Calculated properties

formula & system & method & remark & result \\
\hline
amorphous indium-gallium oxide (1:2 In:Ga) & Ga atom (bonded to 4 O; 3.72 Å from the defect) at an O vacancy holding two H (charge +2; as one H on metal and a hydroxyl; the missing O was bonded to 3 Ga; nearest metals Ga at 2.0 Å, Ga at 2.1 Å, Ga at 2.3 Å, Ga at 2.8 Å and Ga at 3.1 Å) & LAK on r2SCAN geometries & such values missed their lab check; a learned potential made the glass & ⁷¹Ga QCC (C_Q) -26.5 MHz \\
gas-phase reaction RuH2(PF3)4 → RuH(PF3)4 + H & - & PBE0-D3(BJ) & not checked against measurements & ΔS of reaction at T = 298 K and p = 1 bar 122 J/(mol K) \\
amorphous Ga-Zn oxide (Ga:Zn = 1:1) & O atom (neighbours Ga at 1.84 Å (which has 4 O), Zn at 1.93 Å (4 O), Zn at 2.12 Å (4 O), Zn at 2.20 Å (4 O)), defect-free, quenched sample 8, 1 eV broadening, energy scale calibrated to ZnO's measured peak & LAK with a full core hole on r2SCAN geometries & such values missed their lab check; a learned potential made the glass & photon energy at which the O K-edge absorption cross section first reaches 0.25 Mb 532.45 eV; O K-edge XAS centroid (528–548 eV) 538.47 eV; O K-edge XANES peak energy (peak 1 of 2) 534.9 eV; E$_{peak}$ (O K-edge XAS, 2nd of 2 peaks) 544.0 eV \\
Si$_{0.5}$Ge$_{0.5}$(100)-(2×1) slab whose dimer atoms each carry one H & reaction Si-H* + MgCp2 → Si-Mg(C5H5)* + CpH (ligand exchange on a hydrogen-ended surface), periodic surface cell, 1.22 nm² & r2SCAN+rVV10 & one random arrangement of the alloy & ΔZPE‡ (transition state minus adsorbed state) -0.07 eV; ZPE(TS) − ZPE(separated reactants) -0.07 eV; ZPE shift of the initial-state adsorption energy (before reaction) 0.00 eV; ZPE(separated products) − ZPE(separated reactants) 0.05 eV \\
amorphous-phase Ta$_{45}$Al$_{30}$N$_{25}$ & liquid-quenched & PBEsol & a learned potential made the glass & typical nearest-neighbor distance r$_{NN}$ among N atoms 2.79 Å; typical distance from N to its nearest Al neighbor 2.07 Å; typical distance from N to its nearest Ta neighbor 2.07 Å; typical nearest-neighbor distance r$_{NN}$ among Al atoms 2.64 Å; typical distance from Al to its nearest Ta neighbor 2.72 Å; typical nearest-neighbor distance r$_{NN}$ among Ta atoms 2.83 Å \\
bare w-ZnO(10$\bar{1}$0) & F atom (in ClF2; bonded to Cl, and to Zn of the surface) of reacted ClF3 (split into ClF2 (on O and Zn) and F (on Zn)), surface coverage 0.75 nm⁻² & r2SCAN ΔSCF on r2SCAN+rVV10 geometries & not checked against measurements; other products may be lower; less sure, as electrons probably drifted into a level that the hole pulls down & F 1s core-level shift vs. the mean of the 3 F atoms bonded to Cl in gas-phase ClF$_3$ -3.33 eV; final-state (screening) contribution to the F 1s binding-energy shift relative to F bonded to Cl in gaseous ClF$_3$, averaged over 3 such atoms -2.14 eV \\
gaseous CHBrI2 & name: bromodiiodomethane & binary-encounter-Bethe (BEB) theory on G0W0 levels//ωB97X-D3(BJ) & not checked against measurements & Maxwellian EII rate coefficient at kT_e = 2 eV 8.6e-16 m³/s; Maxwellian EII rate coefficient at kT_e = 3 eV 6.2e-15 m³/s; Maxwellian EII rate coefficient at kT_e = 5 eV 3.5e-14 m³/s; Maxwellian EII rate coefficient at kT_e = 10 eV 1.5e-13 m³/s \\
amorphous indium-zinc oxide (2:1 In:Zn) & O atom (neighbours Zn at 2.06 Å (which has 4 O), In at 2.14 Å (6 O), In at 2.28 Å (6 O), In at 2.28 Å (6 O); 2.49 Å from the defect) at interstitial H (charge -1; as H on metal; nearest metals Zn at 1.7 Å, In at 1.9 Å, In at 2.7 Å, In at 3.1 Å and In at 3.2 Å) & LAK on r2SCAN geometries & such values missed their lab check; a learned potential made the glass; usually not the lowest form at this charge & NQCC C_Q for ¹⁷O 2.90 MHz; asymmetry parameter η of the electric field gradient tensor 0.60 \\